Simulation summary

Calculations on Mo2ZnC (molybdenum zinc carbide) in R-3m with HSEsol+SOC yield a V/N of 13.0 Å3/atom.
With DFT-r2SCAN, we obtain for LaY2O4 (lanthanum yttrium oxide) in Cmcm (-0.75% biaxial strain in the (001) plane) a V/N of 14.7 Å3/atom.